Computed values

Compound & Case & Theory & Remark & Result \\
\hline
the gas-phase reaction Si(CH3)3(N(CH3)2) + Si(OH)(OSiH3)3 → Si(CH3)3(OSi(OSiH3)3) + HN(CH3)2 & second reactant: a molecular model of a lone silanol; surface modeled: silica & PW6B95-D3(BJ)//ωB97X-D3(BJ) & not checked against measurements & activation enthalpy at 298 K relative to the separated reactants on the singlet surface 16.2 kJ/mol \\
the gas-phase reaction AsH2(NCO) → AsH + HNCO & - & CCSD(T)//PBE0-D3(BJ) & not checked against measurements; the products need a change of spin & enthalpy of activation, ΔH‡, at T = 298 K for one step 215.6 kJ/mol \\
gas-phase reaction Co(EtCp)2 → Co(EtCp)(CH3) + cyclo[C(CH2)CHCHCHCH] & - & RPBE//PBE0-D3(BJ) & the same calculation in ωB97M-V missed its lab check on main-group barriers; the saddle lies below the separated products; a ground state's spin is unsure; a bond opens before this saddle, over an unknown barrier; the products need a change of spin & ΔH‡ at 298 K for one step 228.1 kJ/mol \\
gas-phase reaction CH3NH2 → CH2NH + H2 & - & PBE0-D3(BJ) & the same calculation in ωB97M-V missed its lab check on main-group barriers & ΔH‡ at 298 K for one step 418.6 kJ/mol; entropy change on activation at 298 K and 1 bar, one step 1 J/(mol K) \\